DFT (PBEsol) run on m-LaNbO4, Ba(La) defect, 1 in 4 (remark: doubtful: the moment doesn't fit the electron count, so bands are partly filled on this k-mesh) finished: M_tot per cell = 0.770 μ_B, largest local spin magnetic moment μ_spin = 0.046 μ_B
DFT (r2SCAN) run on pyrite-type GeN2 in Pa-3, W substituting for Ge, 1 in 8 (remark: doubtful) finished: largest local spin magnetic moment μ_spin = 1.089 μ_B